First-principles data

- AgSc, (110) film, about 7 Å thick, with Zn for the outermost Sc: PBE calculated energy gap 0.0 eV
- SiGe (Pmma), (001) surface, 22.2 Å film, hydrogen-capped: rSCAN calculated energy gap 0.9 eV [measured: Si0.5Ge0.5 (alloy, amorphous): optical gap 1.45 eV (film, hydrogenated a-Si,Ge:H, about 50 at.% Ge, glow discharge, Tauc plot)]
- NaLi3Ta4O12 (R32): HSE06@PBE calculated energy gap 5.1 eV
- yttrium monoaluminate (YAlO3) (R-3c): HSE06@PBE calculated energy gap 7.0 eV